Calculated properties

At the r2SCAN+rVV10 level, a surface Mo atom (bonded to 10 Mo, and to 2 C of the adsorbate; level with the adsorbate-free surface's top heavy atom) beside intact adsorbed W(CO)6 on Mo(110) (clean surface) (areal coverage of 0.89 per square nanometer) (remark: partly dissociated, with a bond stretched by over 18%) shows a shortest bond length Mo-Mo of 2.65 Å, a longest bond length Mo-Mo of 3.35 Å, a shortest bond length Mo-C (to the adsorbate) of 2.06 Å and a longest bond length Mo-C (to the adsorbate) of 2.60 Å.